DFT results

Formula  Space group  System  Theory  Remark  Result
La2Ir4RhGe3  C222  Fe substituting for Ir (site 1 of 3), 1 in 12  GGA-PBEsol  doubtful: it relaxed to a cell whose proportions differ from the given one's by over 8%  DOS within ~0.4 eV of EF 0.626 states/eV per atom
V7Pt  #229  -  MS-PBEl  -  DOS within ~0.4 eV of EF 1.132 states/eV per atom
Heusler TiCu2Al  -  Pd-for-Cu substitution, 1 in 16  r2SCAN-L  -  DOS within ~0.4 eV of EF 0.435 states/eV per atom
HfZrMoZn  #99  -  GGA-PBEsol  -  DOS within ~0.4 eV of EF 0.835 states/eV per atom
Hf2FeIr2CoGa2  P-4m2  neutral Ga-on-Fe antisite, 32-atom cell  r²SCAN  doubtful  DOS within ~0.4 eV of EF 0.367 states/eV per atom; degree of spin polarisation around EF 26.82 %; cell spin magnetic moment 2.122 Bohr magnetons; maximum spin magnetic moment on a single atom 2.126 Bohr magnetons
V2Ir9Zn  #123  -  HSE12s  -  DOS within ~0.4 eV of EF 0.530 states/eV per atom
Sr2Zn5Sn3  #35  Ba-for-Sr substitution (next to 4 Sn and 12 Zn), 1 in 6  r²SCAN  -  DOS within ~0.4 eV of EF 0.267 states/eV per atom
Ti4Nb2Ni9  #8  -  GGA-PBEsol  -  DOS within ~0.4 eV of EF 0.919 states/eV per atom; energy of mixing ΔE_mix (reference states: Ti2Ni3 and Nb2Ni3, both in space group C2/m) 2.110 meV per atom
MoCo2Al  #123  neutral Al-site vacancy, 32-atom cell  HSE  -  DOS within ~0.4 eV of EF 0.359 states/eV per atom
NbWS4  #160  neutral S-site vacancy (site 7 of 8), 36-atom cell  GFN1-xTB (tight binding)  -  DOS within ~0.4 eV of EF 0.518 states/eV per atom
Fe14AlSi  #123  -  GGA-PBEsol  -  DOS within ~0.4 eV of EF 1.001 states/eV per atom; degree of spin polarisation around EF 12.34 %; maximum spin magnetic moment on a single atom 2.337 Bohr magnetons
Y3CuAl3  #2  Si-for-Al substitution (next to 2 Al), 1 in 12  N12  -  DOS within ~0.4 eV of EF 0.816 states/eV per atom